C14H13N3O3S (P2_1, No. 4) was studied in r²SCAN+rVV10, where its electron effective mass along the b axis equals 1.9 m0 and its a-axis electron effective mass equals 26 m0.
SrY2Mg (P4mm) was studied in r²SCAN, where its average net Bader charge per Sr atom equals 1.02 e and its average net Bader charge per Mg atom equals -1.05 e.
LaAg2SnSe4 (P2/m) was studied in r²SCAN+rVV10, where its Re(ε) at 633 nm equals 6.5 and its absorptive part ε2 of the complex permittivity for 633 nm light equals 6.6.
Within r²SCAN, the La-Mn-Pd-Sn compound La2MnPd3Sn4 (P-4m2, No. 115) is found to have a DOS at EF with SOC of 0.40 per eV per atom.
Within r²SCAN+rVV10, C16H17ClN2O3 (P-1) is found to have a C 2p orbital occupancy per atom of 2.7, a DOS-weighted average of E − E_VBM over occupied C 2p states of -5.73 eV, a H 1s orbital occupancy per atom of 0.6, a DOS-weighted average of E − E_VBM over occupied H 1s states of -6.54 eV, an O 2p orbital occupancy per atom of 4.6 and a DOS-weighted average of E − E_VBM over occupied O 2p states of -4.66 eV.
Within r²SCAN, the Ba-Pd-Ag-In compound BaPdAg2In4 (R-3m, No. 166) is found to have a Re(ε) at 633 nm of -3.9 and an absorptive part ε2 of the complex permittivity for 633 nm light of 21.
TiNbSi (titanium niobium silicide) (Pnma, No. 62) was studied in r²SCAN, where its Re(ε) at 633 nm equals 2.1 and its absorptive part ε2 of the complex permittivity for 633 nm light equals 24.
ordered PuBr0.5Cl2.5 (Pm, No. 6) was studied in r²SCAN+U, where its hull distance equals 3 meV atom⁻¹ and its crystal density equals 5.88 g/cm^3.
K4ThPu3Se8 (potassium thorium plutonium selenide) (R-3m, No. 166) was studied in r²SCAN+rVV10, where its DOS at EF with SOC equals 0.60 per eV per atom.
Within r²SCAN+rVV10, Nb3PoBr7 (P3m1, No. 156) is found to have a heat of formation of -1.02 eV atom⁻¹.
Mo2P3 (molybdenum phosphide) (C2/m, No. 12) was studied in r²SCAN, where its mean interband ε″ (800–2500 nm) equals 24.
Hf2Al6Si (hafnium aluminum silicide) (C2/m, No. 12) was studied in r²SCAN, where its average net Bader charge per Hf atom equals 0.94 e, its average net Bader charge per Al atom equals -0.08 e and its average net Bader charge per Si atom equals -1.40 e.
Within r²SCAN+U shifted to the HSE06 gap, Sr2NiZrO6 (Fm-3m) is found to have a direct optical absorption coefficient α at λ = 589 nm of 0.00 per μm and a limiting efficiency of a 0.5-micrometre-thick solar cell based on the direct absorption spectrum of 8.1 %.
Within r²SCAN, the Mg-Zn-Ga compound MgZn2Ga7 (Cmmm, No. 65) is found to have a volume of 18.8 Å3/atom.
Within r²SCAN+U shifted to the HSE06 gap, Rb2CaVF6 (rubidium calcium vanadium fluoride) (Fm-3m, No. 225) is found to have a direct absorption onset at α = 10 μm⁻¹ of 5.91 eV, a direct optical absorption coefficient α at λ = 589 nm of 0.00 per μm and a limiting efficiency of a 0.5-micrometre-thick solar cell based on the direct absorption spectrum of 0.0 %.
Within r²SCAN shifted to the HSE06 gap, Ba2Ho(BO3)2Cl (P21/m) is found to have a n (λ = 589 nm, E at 37° to c) of 1.72, a refractive index for 589 nm light polarised parallel to the b-axis of 1.78 and a refractive index for 589 nm light polarised at an angle of 31° to the a-axis of 1.79.